Compound; Space group; Functional; Result
TaCrZn; R-3m; r2SCAN; "mean Ta Bader volume 16.8 Å^3; mean Cr Bader volume 12.6 Å^3; mean Zn Bader volume 13.8 Å^3"
monoclinic Ba4WN4I2; P21, #4; r2SCAN+rVV10; "mean Ba Bader volume 27.5 Å^3; mean W Bader volume 12.3 Å^3; mean N Bader volume 18.8 Å^3; mean I Bader volume 54.0 Å^3"
monoclinic FrKTe5; Cm, #8; r2SCAN+rVV10; "mean Fr Bader volume 41.5 Å^3; mean K Bader volume 24.8 Å^3; mean Te Bader volume 43.2 Å^3"
tetragonal HfFe4As2; P42/mnm, #136; r2SCAN; "mean Hf Bader volume 14.2 Å^3; mean Fe Bader volume 11.6 Å^3; mean As Bader volume 18.3 Å^3"
hexagonal LaScGa4; P6/mmm, #191; r2SCAN; "mean La Bader volume 23.9 Å^3; mean Sc Bader volume 12.3 Å^3; mean Ga Bader volume 21.4 Å^3"
rhombohedral LaYS2; R-3m, #166; r2SCAN; "mean La Bader volume 22.9 Å^3; mean Y Bader volume 15.2 Å^3; mean S Bader volume 27.4 Å^3"
monoclinic MgNb2Se4; C2/m, #12; r2SCAN; "mean Mg Bader volume 6.0 Å^3; mean Nb Bader volume 14.4 Å^3; mean Se Bader volume 27.8 Å^3"
Ba2ZnGe3; Fmmm; r2SCAN; "mean Ba Bader volume 28.8 Å^3; mean Zn Bader volume 21.2 Å^3; mean Ge Bader volume 28.5 Å^3"
HfCrGe; I4/mmm; r2SCAN; "mean Hf Bader volume 15.4 Å^3; mean Cr Bader volume 13.1 Å^3; mean Ge Bader volume 21.9 Å^3"
monoclinic Ni4RuPt3; C2/m, #12; r2SCAN; "mean Ni Bader volume 10.1 Å^3; mean Ru Bader volume 14.0 Å^3; mean Pt Bader volume 16.5 Å^3"
cubic La2NiRh; Fm-3m, #225; r2SCAN; "mean La Bader volume 21.6 Å^3; mean Ni Bader volume 21.0 Å^3; mean Rh Bader volume 25.9 Å^3"
orthorhombic Sr3Au3Al2; Cmcm, #63; r2SCAN; "mean Sr Bader volume 20.8 Å^3; mean Au Bader volume 38.5 Å^3; mean Al Bader volume 14.3 Å^3"
Ba2Au4In3Bi; P-4m2; r2SCAN; "mean Ba Bader volume 27.9 Å^3; mean Au Bader volume 29.6 Å^3; mean In Bader volume 22.9 Å^3; mean Bi Bader volume 29.9 Å^3"
rhombohedral Rh2AuSn4; R-3m, #166; r2SCAN; "mean Rh Bader volume 20.1 Å^3; mean Au Bader volume 24.0 Å^3; mean Sn Bader volume 20.7 Å^3"
orthorhombic NbNiP2; Pnma, #62; r2SCAN; "mean Nb Bader volume 12.5 Å^3; mean Ni Bader volume 10.6 Å^3; mean P Bader volume 15.9 Å^3"
tetragonal Mg3AgAu2; P4/mmm, #123; r2SCAN; "mean Mg Bader volume 5.9 Å^3; mean Ag Bader volume 28.4 Å^3; mean Au Bader volume 30.0 Å^3"